Calculated properties

Within rev-vdW-DF2, Ti(N(CH3)2)2(NH2)Cl adsorbed on N/Ti-terminated TiN(100) is found to have an intramolecular Ti–Cl bond length of the adsorbed species of 2.40 Å.